crystal, case, theory, remark, "d33,f along the film normal [pm/V]"
"Zn and Hf co-doped wurtzite AlN (16.7% and 16.7% of cation sites, respectively)", "(0001) film at 0% biaxial strain, one quasi-random Al32Zn8Hf8N48 cell, single domain", r2SCAN+rVV10, this method missed its lab check, 7.95